{"formula": "gallium zinc oxide (amorphous, 5 Ga per 1 Zn)", "case": "Ga atom (bonded to 4 O at 1.79 to 1.86 Å), defect-free, melt-quenched sample 7", "xc": "LAK on r²SCAN geometries", "remark": "such values missed their lab check; a learned potential made the glass", "nuclear quadrupole coupling constant C_Q of ⁷¹Ga [MHz]": -15.0}
{"formula": "reaction H2* + Cl* → HCl* + H* on Al/Cu-terminated θ-CuAl2(101)", "xc": "r²SCAN+rVV10//rev-vdW-DF2", "remark": "the same calculation in rev-vdW-DF2 missed its lab check", "transition-state energy relative to the separately adsorbed reactants [eV]": 1.29}
{"formula": "reaction Ru(C6H6)(tmm)* → Ru(cyclo[CCHCHCHCHCH])(tmm)* + H* on Ru(0001) precovered with 3.1 tmm per nm²", "case": "1.59 nm² cell, tmm: trimethylenemethane", "xc": "harmonic transition-state theory on optB88-vdW//rev-vdW-DF2", "remark": "the same calculation in rev-vdW-DF2 missed its lab check on clean surfaces' barriers; the barrier may be too high, as the path starts above the reactants' lowest state; may be too fast, as any rise to the separated fragments isn't counted", "log10(k_f/s⁻¹) at 200 °C": -7.9, "log10(k_f/s⁻¹) at 300 °C": -4.4, "log10(k_f/s⁻¹) at 400 °C": -2.0, "log10 of the reactive sticking probability at 300 °C, assuming no blocking by the layer": -15.4}
{"formula": "a-InGaZnO (In:Ga:Zn = 5:1:6)", "case": "metal with a share of the trapped electrons at interstitial H (charge -1; with two electrons trapped on metals)", "xc": "LAK ΔSCF on r²SCAN geometries", "remark": "not checked against measurements; a learned potential made the glass; without the cell's charged background, about 0.2 eV higher per unit of positive charge; most sites may ionize in a larger cell; some sites aren't minima in HSE06; most sites include a lasting rearrangement of the glass; most sites are probably less stable than at charge +1", "Zn 2p BE shift vs. the defect-free film's Zn mean (average of 12 Zn sites) [eV]": -0.19, "lowest Zn 2p binding energy shift among 12 Zn sites with respect to the Zn average in the defect-free film [eV]": -0.64, "Zn 2p core-level binding energy shift relative to the Zn average in the defect-free film (maximum over 12 sites where the atom is Zn) [eV]": 0.31}
{"formula": "rutile germanium dioxide", "case": "Zn dopant on a Ge site, charge 0, spin 1, about Cs symmetry, nucleus: O with 2 Ge at 1.81 to 1.83 Å and 1 Zn at 1.95 Å, 4.04 Å from the atom with the most spin", "xc": "HSE06", "isotropic ¹⁷O HFCC [MHz]": -4.57, "A_dip(¹⁷O) (A∥ = A_iso + 2A_dip) [MHz]": -5.80, "¹⁷O nuclear quadrupole coupling e²Qq/h [MHz]": 7.48, "nuclear quadrupole coupling asymmetry η": 0.65, "net unpaired spin inside the atomic Voronoi polyhedron [electrons]": 0.065, "N_s↑ − N_s↓ in the atom's PAW sphere [electrons]": 0.002}
{"formula": "sinoite (disilicon dinitride oxide)", "case": "B at an interstitial site, ground-state configuration along the migration path", "xc": "r²SCAN", "remark": "a rival form or path lies close; not checked against measurements", "minimum eigenvalue of the elastic dipole tensor P(q = +3), electron chemical potential at the VBM (positive for a defect that expands the host) [eV]": -20.0, "intermediate principal value of the elastic dipole tensor (positive = expansive) for charge state +3, Fermi level at the VBM [eV]": -2.4, "highest principal component of the elastic dipole tensor, P_max (charge state +3, Fermi level at the valence band maximum, positive for expansion of the host) [eV]": 0.3}
{"formula": "amorphous In-Ga oxide (In:Ga = 1:2)", "case": "In atom (neighbours O at 2.13, 2.13, 2.13, 2.17, 2.34 and 2.51 Å; nearest metal Ga at 3.17 Å; 4.41 Å from the defect) at an O vacancy holding one H (charge 0; as H on metal; the missing O was bonded to 3 Ga; nearest metals Ga at 1.6 Å, Ga at 1.9 Å, Ga at 2.3 Å, In at 3.3 Å and In at 3.7 Å)", "xc": "LAK on r²SCAN geometries", "remark": "a learned potential made the glass; it may ionize in a larger cell; this form is never the stable one in HSE06", "N_s↑ − N_s↓ in the atom's PAW sphere [electrons]": 0.007, "n_p↑ − n_p↓ within the atomic PAW sphere [electrons]": 0.001, "spin-up minus spin-down d occupation in the atom's PAW sphere [electrons]": 0.000}
{"formula": "magnesium oxide", "sg": "Fm-3m", "case": "N dopant on an O site paired with a Na dopant on a Mg site, charge +3, spin 1/2, about C1 symmetry, nucleus: Mg with 5 O at 1.87 to 2.47 Å and 1 N at 1.96 Å, 1.96 Å from the atom with the most spin", "xc": "HSE06", "remark": "the isotropic part lacks core polarization", "principal value of A(²⁵Mg) with the lowest magnitude [MHz]": -5.15, "²⁵Mg HFC principal component A_ii (middle in magnitude) [MHz]": -5.18, "²⁵Mg principal hyperfine coupling constant of largest magnitude [MHz]": -9.90}
{"formula": "hydroxylated anatase TiO2(001), with 4.7 terminal OH per nm²", "case": "surface Ti atom (bonded to 5 O, and to O of the adsorbate; 1.6 Å below the adsorbate-free surface's top heavy atom) beside intact adsorbed H2O2, coverage 0.78 per nm²", "xc": "PBEsol ΔSCF on r²SCAN+rVV10 geometries", "remark": "the real surface's full reconstruction is left out; its calibration, in a metal, may not carry over; less sure for a transition metal in a compound", "Ti 2p3/2 core-level binding energy (CLBE, from the surface's pre-adsorption vacuum level, aligned to one measured peak) [eV]": 463.04}
{"formula": "C", "sg": "Fd-3m", "case": "Co on C's site, net spin 2 μB at charge -1 and 3 μB at charge -2", "xc": "HSE06", "configuration-coordinate difference ΔQ between the q = -1 and q = -2 equilibrium geometries [amu^½ Å]": 0.80, "largest atom displacement on changing charge state, -1/-2 [Å]": 0.10}
{"formula": "Ir(111) surface with a 1/4 ML (2×2) oxygen overlayer in fcc hollow sites", "case": "surface Ir atom (bonded to 9 Ir, and to N of the adsorbate; 1.1 Å below the adsorbate-free surface's top heavy atom) beside intact adsorbed tBuNH2, adsorption density 0.98 nm⁻²", "xc": "r²SCAN ΔSCF on r²SCAN+rVV10 geometries", "remark": "its lab check passed, but had no case like this", "Ir 4f7/2 binding energy (referenced to the Fermi level, calibrated to one measured line) [eV]": 60.48, "Ir 4f7/2 CLS relative to the substrate component [eV]": -0.33, "initial-state contribution to the Ir 4f7/2 core-level shift relative to the substrate peak [eV]": -0.43, "relaxation contribution to the Ir 4f7/2 chemical shift with respect to the substrate peak [eV]": 0.10}
{"formula": "gallium zinc oxide (amorphous, 2 Ga per 1 Zn)", "case": "Ga atom (bonded to 4 O; 3.08 Å from the defect) at interstitial H (charge -1; as H on metal; nearest metals Ga at 1.7 Å, Zn at 1.8 Å, Ga at 2.2 Å, Zn at 3.0 Å and Ga at 3.1 Å)", "xc": "r²SCAN", "remark": "not checked against measurements; a learned potential made the glass; usually not the lowest form at this charge; without the cell's charged background, about 0.2 eV higher per unit of positive charge; with the core hole its sign may differ", "Ga 1s binding energy shift in the initial-state approximation, relative to the Ga mean in the pristine film [eV]": -0.04, "initial-state gallium 1s core-electron binding energy minus that of the same atom without the defect [eV]": -0.15}
{"formula": "AlN (P63mc) with Sb on 2.78% of the N sites (1.3×10²¹ cm⁻³)", "case": "periodic array of neutral dopants, at the undoped r2SCAN lattice, no spin-orbit coupling", "xc": "HSE06 on r²SCAN geometries", "remark": "not checked against measurements", "calculated mean energy of the lowest Sb p level in the gap (above the valence band edge) [eV]": 1.68, "calculated bottom of the lowest Sb p level in the gap (above the valence band edge) [eV]": 1.58, "calculated top of the lowest Sb p level in the gap (above the valence band edge) [eV]": 1.78, "filling of the lowest Sb p level in the gap [%]": 100, "share on Sb of the lowest Sb p level in the gap [%]": 52}
{"formula": "gas-phase reaction CoCp2 + Si(NH2)4 → Co(NH2)Cp + Si(NH2)3(cyclo[CHCHCHCHCH])", "case": "second reactant: a molecular model of an amino group; surface modeled: silicon nitride", "xc": "ωB97X-D3(BJ)", "r(Co–C) of the reacting bond in the first reactant [Å]": 2.08, "Mayer bond order of the first reactant's reacting cobalt–carbon bond": 2.18, "first reactant's Hirshfeld charge on cobalt [e]": 0.12, "r(Si-N) for the reacting bond of reactant 2 [Å]": 1.72, "Mayer bond index for the Si-N bond that reacts in the second reactant": 1.18, "q_Hirshfeld(Si) in reactant 2 [e]": 0.46}
{"formula": "indium gallium oxide (amorphous, 1 In per 5 Ga)", "case": "Ga atom (bonded to 5 O; to 4 O without the defect; 3.27 Å from the defect) at interstitial H (charge -1; as a hydroxyl; nearest metals Ga at 2.6 Å, In at 2.7 Å, Ga at 2.8 Å, Ga at 2.9 Å and Ga at 3.2 Å)", "xc": "LAK on r²SCAN geometries", "remark": "such values missed their lab check; a learned potential made the glass; metals trap two of the electrons, and in HSE06 such forms are almost never as stable as charge +1; includes a lasting rearrangement of the glass", "nuclear quadrupole coupling constant C_Q of ⁷¹Ga [MHz]": -17.0}
{"formula": "MgCl2 (10-14)", "case": "reaction Mg* + 2 Cl* + 2 SMe2(g) → Mg vacancy + MgCl2(SMe2)2(g) at a top Mg atom (originally bonded to 5 Cl), in-plane supercell area: 1.56 nm2", "xc": "RPBE//r²SCAN+rVV10", "remark": "not checked against measurements", "energy of the overall reaction per atom removed [eV]": 0.73}